| Formula | Case | Theory | Cell spin magnetic moment [Bohr magnetons] | Highest spin magnetic moment among all atomic sites [Bohr magnetons] |
|---|---|---|---|---|
| rhombohedral TiBaO3 | Si(O) defect, 1 in 21 | PBEsol | 2 | 0.627 |